First-principles data

In4SbN3 (P-43m) | DFT (PBE) (remark: doubtful: it includes the strain energy of another functional's geometry) | formation energy referenced to the F-43m phases of InSb and InN: 316.2 meV atom⁻¹